compound, space group, method, remark, result, measured
USbS, I4/mmm, PBE, -, largest atomic moment 2.28 μB; magnetisation 0.00 T; size of the spin polarisation at Fermi level 0.0 %; lead of parallel spins over the best other order -13 meV per magnetic atom, -
RbMnBr3, P63/mmc, r2SCAN, -, largest atomic moment 4.47 μB; magnetisation 0.00 T; lead of parallel spins over the best other order -36 meV per magnetic atom, "ordered moment 3.6 μB (CsNiCl3 type, for Mn, extrapolated to 0 K, neutron diffraction)"
MnCr3S5Br, Cm, r2SCAN, -, largest atomic moment 4.21 μB; magnetisation 0.49 T; lead of parallel spins over the best other order -8 meV per magnetic atom, -
ZnMnSi2O6, C2/c, r2SCAN+U, -, largest atomic moment 4.23 μB; magnetisation 0.00 T; lead of parallel spins over the best other order -1 meV per magnetic atom, -
Na2Co5I12, P2/m, r2SCAN+U, the magnetic order is undecided, largest atomic moment 2.65 μB; magnetisation 0.05 T; lead of parallel spins over the best other order -1 meV per magnetic atom, -
Ba2ReTcO6, P4/mmm, r2SCAN, -, largest atomic moment 1.44 μB; magnetisation 0.00 T, -
CrMnAs2, Pmn21, PBE, -, largest atomic moment 2.18 μB; magnetisation 0.78 T; size of the spin polarisation at Fermi level 48 %; lead of parallel spins over the best other order 25 meV per magnetic atom, -
orthorhombic CrVO4, -, r2SCAN+U, -, largest atomic moment 2.38 μB; magnetisation 0.00 T; lead of parallel spins over the best other order -8 meV per magnetic atom, "ordered moment 2.1 μB (CrVO4 type, for Cr, neutron diffraction)"
CaGd2, Fd-3m, PBE, -, largest atomic moment 7.22 μB; magnetisation 0.00 T; size of the spin polarisation at Fermi level 0.0 %; lead of parallel spins over the best other order -42 meV per magnetic atom, -
CmTaO4, P2/c, r2SCAN, -, largest atomic moment 6.43 μB; magnetisation 0.00 T; lead of parallel spins over the best other order -10 meV per magnetic atom, -
Mn2Cl5, C2/c, r2SCAN, -, largest atomic moment 4.27 μB; magnetisation 0.00 T; lead of parallel spins over the best other order -12 meV per magnetic atom, -
SrLa3Co3C3, Pmmm, r2SCAN, -, largest atomic moment 1.24 μB; magnetisation 0.00 T; size of the spin polarisation at Fermi level 0.0 %; lead of parallel spins over the best other order -95 meV per magnetic atom, -
NaFeF6, P42nm, r2SCAN+U, the magnetic order is undecided, largest atomic moment 2.51 μB; magnetisation 0.30 T; lead of parallel spins over the best other order 0.0 meV per magnetic atom, -
LiNiSi2O6, C2/c, r2SCAN, -, largest atomic moment 0.90 μB; magnetisation 0.12 T; lead of parallel spins over the best other order 1 meV per magnetic atom, -
BaSr3Co4O12, Pmm2, r2SCAN+U, -, largest atomic moment 0.96 μB; magnetisation 0.00 T; lead of parallel spins over the best other order -1 meV per magnetic atom, -
Sc2FeB2, P4/nmm, r2SCAN, the magnetic order is undecided, largest atomic moment 1.85 μB; magnetisation 0.18 T; size of the spin polarisation at Fermi level 28 %; lead of parallel spins over the best other order 0.0 meV per magnetic atom, -